Calculated properties

gas-phase reaction e + TaCl4(NSi2H6) → TaCl4 + NSi2H6⁺ + 2e with rearrangement of the cation; ωB97M-V//ωB97X-D3(BJ) (remark: not checked against measurements); thermodynamic energy threshold E_thr at 0 K 9.56 eV
Zr [P6_3/mmc], intrinsic I2 fault on the (0001) plane, under 2% compressive biaxial strain in the plane; PBEsol on r²SCAN geometries (remark: not checked against measurements); fault energy per unit area 190 mJ/m²
C_i at the Al3Sc(111)/Ti(0001) CSL interface, most stable interstitial site, one solute atom per 0.87 nm², matched at 1:4 surface cells, rotated by 0°, Ti strained by -1.6% and -1.6%; r2SCAN (remark: not checked against measurements; an idealized interface, with no sites tried inside the Ti); segregation energy referenced to an interstitial site in bulk Al3Sc (negative values favor segregation) -1.43 eV
bare Ru(0001), reaction [C5H14NSi]* + Ru(acac)2(CO)2 → acac* + [C5H14NSi]Ru(acac)(CO)2* (Ru(acac)2(CO)2 = bis(acetylacetonato)dicarbonylruthenium) at a full inhibitor layer of (dimethylamino)trimethylsilane (bound by SiMe3(NMe2) → SiC5H14N* + ½ H2; 1.9 per nm²), 1.57 nm² cell, gas at 10 Pa; transition-state theory on optB88-vdW//r²SCAN+rVV10 (remark: not checked against measurements; from a constrained structure, not a true saddle; with estimated vibrations); log10[k(250 °C)/s⁻¹] for the adsorbed precursor state reacting -28.3
a-InGaZnO4, Ga atom (bonded to 4 O; 3.47 Å from the defect) at interstitial H (charge -1; as H on metal; nearest metals Zn at 1.6 Å, In at 2.1 Å, Zn at 2.8 Å, In at 3.0 Å and Ga at 3.3 Å); HSE06 on r²SCAN geometries (remark: such values missed their lab check; a learned potential made the glass; usually not the lowest form at this charge); C_Q(⁷¹Ga) -9.9 MHz
the aqueous oxidation of the Si-Ge bond of SiH(OH)2-GeH3 (a cluster model of SiGe) by HO2⁻, 3 further explicit waters, etchant at 1 mol/L, multistep oxidation; PBE0-D3(BJ)/SMD//B3LYP-D4 (remark: this method missed its lab check; the change with temperature is unreliable; ωB97M-V's barriers for Ge and SiGe are far above those from measured etch rates); log10 of the per-bond transition state theory rate in s⁻¹ at 80 °C in 1 M etchant 7.0
aqueous cleavage of the B-N bond of B(NH2)(OH)-NHB(NH2)2 (a cluster model of boron nitride) by HF with H3O⁺, 3 further explicit waters, etchant at 1 mol/L, its parts already together, associative path; r²SCAN-D4/SMD//B3LYP-D4 (remark: this method missed its lab check; the change with temperature is unreliable; probably overstates the barrier, as another protonated group would leave first; rough, as its top isn't a saddle); decadic logarithm of the Eyring–Polanyi rate per bond in s⁻¹ at 80 °C with the pre-formed etchant complex at 1 mol dm⁻³ 3.4
O2CH⁺ (isomerized) + Fe + 2e⁻ channel in electron-impact ionization of gas-phase Fe(O2CH); CCSD(T)//ωB97X-D3(BJ) (remark: not checked against measurements; a ground state's spin is unsure); thermodynamic energy threshold E_thr at 0 K 11.36 eV
diamond cubic Si [Fd-3m], interstitial Y, net spin 2 μB at charge +1 and 3 μB at charge 0; HISS (remark: the spin is unsure); offset ΔQ of the potential energy curve minima for charge states +1 and 0 0.77 amu^½ Å; largest atomic displacement between the +1 and 0 charge states 0.04 angstrom
the aqueous equilibrium [Hg(H2O)6]²⁺ + C3H4N2 ⇌ [Hg(C3H4N2)(H2O)5]²⁺ + H2O, ligand, in any protonation state: pyrazole; DLPNO-CCSD(T)/CBS//B3LYP-D4 plus ωB97M-V/SMD solvation with no outer waters (remark: the same calculation in ωB97M-V/SMD missed its lab check; the method's mean absolute error on like measurements is 9.5 log units); log K for binding at 25 °C 6.2
neutral Te atom interacting with a neutral La atom in vacuum, lowest electronic state found, spin-unrestricted; scalar-relativistic CCSD(T) (remark: unlike r2SCAN's); number of spin-up minus spin-down electrons with the atoms 1.3 Å apart 1
clean amorphous Al2O3 surface, reaction Al(HCOO)2* + HCOOH(g) → Al(HCOO)3* + H* (on O) at a top Al atom (originally bonded to 3 O), 1.11 nm² cell; r²SCAN+rVV10 (remark: not checked against measurements; one patch of a glass that a learned potential made); reaction energy ΔE for taking up the ligand -1.57 eV